ωB97X-D3(BJ) run on gas-phase oxidative-addition TS for RhCl(CO) + H2 → RhH2Cl(CO), singlet PES (remark: spin-contaminated) finished: H-H distance (breaking bond) = 0.76 Å, H-H Mayer bond order (breaking bond) = 1.00, Rh-H distance (forming bond) = 5.29 Å, Rh-H Mayer bond order (forming bond) = 0.00
HSE06 run on O2-substituted 1T-HfSe2 single layer, O2 on the Se sublattice, free-standing (remark: the same atoms are lower as another defect; such sites, shapes and spins missed their lab check) finished: net spin moment (charge +2) = 0.0 μB, net spin moment (charge 0) = 0.0 μB, net spin moment (charge -2) = 0.0 μB
RPBE on r2SCAN+rVV10 geometries run on one Hf atom on unsupported monolayer h-BN with one missing N atom (remark: not checked against measurements; a trap on the path costs more to leave; from below, a trap on the path costs more to leave; the highest hop lies on one face, not in the crossing; leaving the opening costs more) finished: barrier to pass through the sheet from where it lands (from above) = 1.80 eV, barrier to pass through the sheet from where it lands (from below) = 1.80 eV
ωB97M-V//ωB97X-D3(BJ) run on gaseous NCO, name: the neutral radical of the isocyanato ligand finished: N 2p share of the extra electron's orbital in the relaxed anion = 53 %, O 2p share of the extra electron's orbital in the relaxed anion = 39 %, C 2p share of the extra electron's orbital in the relaxed anion = 6 %, root-mean-square radius of the extra electron's orbital in the relaxed anion = 1.5 Å
HSE06 (partly with r2SCAN force constants) + T-matrix and Boltzmann transport run on Si, W on a lattice site, charge q = 0, 2S = 2, n_def = 1×10²⁰ cm⁻³ (remark: the same calculation in r2SCAN missed its lab check; leaves out scattering by the defect's spin or reorientation; from a small supercell, whose images affect the defect strongly) finished: lattice thermal conductivity at 200 K = 74.6 W/(m K), lattice thermal conductivity at 400 K = 47.4 W/(m K), lattice thermal conductivity at 600 K = 35.6 W/(m K)
rev-vdW-DF2 run on Al(C2H5)F2(ads) → Al(C2H5)F(ads) + F(ads) on CoAl(110) with mixed Al/Co termination (remark: this method puts whole depositions too far uphill) finished: reaction energy (each species adsorbed separately) = 0.54 eV
r²SCAN run on a Si dangling bond (backed by two Si and one O) with added H near the interface of HfO2/SiO2 on Si(001) (model 2), 0.6 Å into the Si from interface 4, the lower (001) face of Si against SiO2 (remark: one site in one model; shallow levels aren't counted; a lower structure may be missing) finished: stable charge across the gap of Si = 0.00 e
RPBE//rev-vdW-DF2 run on SiH2I2(ads) → SiH2I(ads) + I(ads) on Si-terminated RhSi(011) (MnP type, axes b < a < c) (remark: not checked against measurements) finished: reaction energy (each species adsorbed separately) = -1.39 eV